Within HSE06 (partly with r2SCAN force constants) + T-matrix and Boltzmann transport, a substitutional Ta atom (TaGe) in diamond-cubic Ge (defect density 1e20 cm-3, -1 charge state, 2 unpaired spins, electron-phonon scattering not included) (remark: the same calculation in r2SCAN missed its lab check on dopants that give free carriers; leaves out scattering by the defect's spin or reorientation; from a small supercell, whose images affect the defect strongly) is found to have a lattice thermal conductivity suppression (1 − κ_L/κ_L,0) at 300 K of 46 % and a 300 K thermal resistivity rise due to defects of 13 m K/kW.

Substitutional P on the Sn site (PSn) in rutile SnO2 in P42/mnm, tetragonal (q = +1, defect density 1×10²⁰ cm⁻³, without phonon-carrier scattering, orientational average) was studied in PBEsol (partly with r2SCAN force constants) + T-matrix and Boltzmann transport (remark: the same calculation in r2SCAN missed its lab check on dopants that give free carriers; the defect's scattering is probably a little low), where its lattice thermal conductivity suppression (1 − κ_L/κ_L,0) at 300 K equals 23 % and its 300 K thermal resistivity rise due to defects equals 7.7 m K/kW.

Substitutional Ti on the B site (TiB) in c-BN (defects of charge +1 at 1 × 10²⁰ cm⁻³, no scattering by free electrons or holes) was studied in PBEsol (partly with r2SCAN force constants) + T-matrix and Boltzmann transport (remark: the same calculation in r2SCAN missed its lab check on dopants that give free carriers; the defect's scattering is probably a little low; from a small supercell, whose images affect the defect strongly), where its lattice thermal conductivity suppression (1 − κ_L/κ_L,0) at 300 K equals 62 % and its 300 K thermal resistivity rise due to defects equals 1.9 m K/kW.

Within r2SCAN + T-matrix and Boltzmann transport, a substitutional N atom (NSi) in diamond cubic Si (uncharged, unpaired electrons: 1, N shifted off its ideal site, 1E20 defects per cm³) (remark: this method missed its lab check; leaves out scattering by the defect's spin or reorientation) is found to have a lattice thermal conductivity suppression (1 − κ_L/κ_L,0) at 300 K of 46 % and a 300 K thermal resistivity rise due to defects of 5.2 m K/kW.